LAK gives Al_Hf in a stack of (010)-oriented m-HfO<sub>2</sub> between (110)-oriented Mo electrodes (10.4 Å from the electrode's outer plane at interface 1, in the monoclinic HfO2, at a site bonded to 7 O, 9.4×10¹³ per cm²) (remark: one site in one model) a defect charge state q at the Fermi level of the electrode of -1 e, a number of electrons the electrode gains from the defect, from Bader analysis of -0.24 and a charge state of the Al atom by Bader charge partitioning of 2.60 e. r2SCAN gives substitutional Al on the Hf site in the TiN(001)/m-HfO<sub>2</sub>(010)/TiN(001) metal–insulator–metal stack (8.5 Å from the electrode's outer plane at interface 1, in the monoclinic HfO2, at a site bonded to 7 O, 9.4×10¹³ per cm²) (remark: one site in one model) a defect charge state q at the Fermi level of the electrode of -1 e, a number of electrons the electrode gains from the defect, from Bader analysis of -0.45, a charge state of the Al atom by Bader charge partitioning of 2.59 e and a d(Al–O), shortest bond of the Al atom of 1.84 Å. LAK gives interstitial O in a stack of monoclinic ZrO2(010) between TiN(001) electrodes with 5.5 more O per nm² (10.4 Å from the electrode's outer plane at interface 1, in the monoclinic ZrO2, 9.2×10¹³ per cm²) (remark: one site in one model; the defect moves or rebonds away from this site) a defect charge state q at the Fermi level of the electrode of -2 e, a number of electrons the electrode gains from the defect, from Bader analysis of -0.71 and a charge state of the O atom by Bader charge partitioning of -1.31 e. HSE06 gives an O vacancy in a stack of amorphous SiO<sub>2</sub> sandwiched between Mo(110) electrodes, with an excess of 1.8 O per nm² (5.6 Å from the electrode's outer plane at interface 1, in the amorphous SiO2, at a site bonded to 2 Si, 8.9×10¹³ per cm²) (remark: one site in one model) a defect charge state q at the Fermi level of the electrode of 0.00 e, a number of electrons the electrode gains from the defect, from Bader analysis of -0.08 and a shortest distance between Si atoms across the vacancy of 2.44 Å.